Simulation summary

Formula & System & Theory & Remark & Result \\
\hline
chlorinated monoclinic HfO2(-111) with 2.3 terminal and 6.9 bridging Cl per nm² & one impact of a neutral 15 eV Ar atom, 0° incidence, aimed 0.1 Å from the midpoint of the widest opening between the uppermost atoms, line of flight 0.14 Å from an O atom lying 0.6 Å beneath the top and 1.89 Å from a Hf atom lying 0.1 Å beneath the top, T_slab = 0 K, depths below the topmost host atom (negative above) & r2SCAN molecular dynamics & the total energy wasn't well conserved; one trajectory, not a mean & kinetic energy of the impinging particle at a simulation time of 53.7 fs 2.46 eV; kinetic energy of the impinging particle at a simulation time of 58.9 fs 0.81 eV; kinetic energy of the impinging particle at a simulation time of 132.3 fs 0.39 eV; kinetic energy of the impinging particle at a simulation time of 195.3 fs 1.30 eV; kinetic energy of the impinging particle at a simulation time of 219.3 fs 1.46 eV; kinetic energy of the impinging particle at a simulation time of 267.3 fs 1.70 eV \\
Cl-covered GaN(0001), θ = 0.75 per top Ga atom & one impact of a neutral 35 eV Ar atom, 0° incidence, aimed 0.1 Å from the midpoint of the widest opening between the uppermost atoms, line of flight 0.89 Å from a Ga atom lying 0.1 Å beneath the top and 0.96 Å from a N atom lying 0.7 Å beneath the top, T_slab = 0 K, depths below the topmost host atom (negative above) & r2SCAN molecular dynamics & one trajectory, not a mean & kinetic energy of the impinging particle at a simulation time of 33.3 fs 14.05 eV; kinetic energy of the impinging particle at a simulation time of 65 fs 2.74 eV; kinetic energy of the impinging particle at a simulation time of 123.8 fs 2.16 eV; kinetic energy of the impinging particle at a simulation time of 181.5 fs 2.59 eV; kinetic energy of the impinging particle at a simulation time of 219.3 fs 2.61 eV \\
clean Cu(111) surface & one impact of a neutral 5 eV O atom, incident at 90° to the surface plane, undeflected path 0.71 Å from one Cu and 1.90 Å from a second, both in the topmost layer, target temperature 0 K, depth increasing inward from the highest host atom & r2SCAN molecular dynamics & the total energy wasn't well conserved; one trajectory, not a mean & kinetic energy of the impinging particle at a simulation time of 1.2 fs 4.83 eV; kinetic energy of the impinging particle at a simulation time of 9 fs 6.28 eV; kinetic energy of the impinging particle at a simulation time of 15.8 fs 7.88 eV; kinetic energy of the impinging particle at a simulation time of 22.2 fs 2.77 eV; kinetic energy of the impinging particle at a simulation time of 24.7 fs 4.21 eV; kinetic energy of the impinging particle at a simulation time of 32.5 fs 5.53 eV \\
p(2×2)-reconstructed clean Si(100) with buckled dimers & one impact of a neutral 50 eV Ar atom, normal incidence, b = 1.31 Å and 0.90 Å to Si atoms at 0.7 Å and 1.4 Å below the top respectively, Ts = 0 K, depth counted from the highest atom of the host, positive below & r2SCAN molecular dynamics & one trajectory, not a mean & kinetic energy of the impinging particle at a simulation time of 0.8 fs 50.02 eV; kinetic energy of the impinging particle at a simulation time of 5 fs 49.92 eV; kinetic energy of the impinging particle at a simulation time of 9.2 fs 49.26 eV; kinetic energy of the impinging particle at a simulation time of 13.5 fs 46.69 eV; kinetic energy of the impinging particle at a simulation time of 17.9 fs 38.37 eV; kinetic energy of the impinging particle at a simulation time of 23.2 fs 21.15 eV \\
restructured a-Si3N4 with NH2 and NH & one impact of a neutral 25 eV Ne atom, normal incidence (θ = 0°), target point 0.1 Å from the highest Si atom, passing 0.60 Å from H 0.7 Å above the top and 0.66 Å from N at top level, slab held at 0 K, depth below the uppermost host atom (negative values above it) & r2SCAN molecular dynamics & one trajectory, not a mean; a learned potential made the glass & kinetic energy of the impinging particle at a simulation time of 27.4 fs 6.57 eV; kinetic energy of the impinging particle at a simulation time of 36.4 fs 3.53 eV; kinetic energy of the impinging particle at a simulation time of 48.4 fs 2.89 eV; kinetic energy of the impinging particle at a simulation time of 59.7 fs 3.39 eV; kinetic energy of the impinging particle at a simulation time of 70.5 fs 3.91 eV; kinetic energy of the impinging particle at a simulation time of 80.2 fs 4.07 eV \\
rearranged form of amorphous Al2O3 with F & one impact of a neutral 25 eV Ar atom, incident along the normal, on a line that passes 1.32 Å from F 0.7 Å above the top and 1.45 Å from Al 0.5 Å below the top, slab at 0 K, depths below the host's highest atom, negative above it & r2SCAN molecular dynamics & one trajectory, not a mean; a learned potential made the glass & kinetic energy of the impinging particle at a simulation time of 37 fs 9.52 eV; kinetic energy of the impinging particle at a simulation time of 42.1 fs 6.24 eV; kinetic energy of the impinging particle at a simulation time of 72.7 fs 2.41 eV; kinetic energy of the impinging particle at a simulation time of 108.1 fs 3.23 eV; kinetic energy of the impinging particle at a simulation time of 122.8 fs 3.60 eV; kinetic energy of the impinging particle at a simulation time of 153.3 fs 3.82 eV \\
amorphous InGaZnO4 (bare surface) & one impact of a neutral 35 eV Ar atom, 0° incidence, aimed 0.1 Å from the midpoint of the widest opening between the uppermost atoms, line of flight 1.13 Å from an O atom lying 1.8 Å beneath the top and 1.83 Å from a Zn atom lying 2.4 Å beneath the top, T_slab = 0 K, depths below the topmost host atom (negative above) & r2SCAN molecular dynamics & one trajectory, not a mean; a learned potential made the glass & kinetic energy of the impinging particle at a simulation time of 35.4 fs 16.06 eV; kinetic energy of the impinging particle at a simulation time of 42.7 fs 16.18 eV; kinetic energy of the impinging particle at a simulation time of 65.2 fs 1.21 eV; kinetic energy of the impinging particle at a simulation time of 83.4 fs 2.88 eV; kinetic energy of the impinging particle at a simulation time of 181.5 fs 0.69 eV; kinetic energy of the impinging particle at a simulation time of 261.7 fs 1.80 eV \\
monolayer WS2 & one impact of a neutral 15 eV Ar atom, θ = 0°, impact parameters 0.49 Å to the topmost S and 1.42 Å to W 1.6 Å below the top, T = 0 K, depth z positive into the slab from the highest host atom, z < 0 above it & r2SCAN molecular dynamics & one trajectory, not a mean & kinetic energy of the impinging particle at a simulation time of 1.3 fs 15.01 eV; kinetic energy of the impinging particle at a simulation time of 8.9 fs 14.90 eV; kinetic energy of the impinging particle at a simulation time of 16.7 fs 13.87 eV; kinetic energy of the impinging particle at a simulation time of 25.1 fs 8.95 eV; kinetic energy of the impinging particle at a simulation time of 29.3 fs 5.47 eV; kinetic energy of the impinging particle at a simulation time of 42.4 fs 1.10 eV \\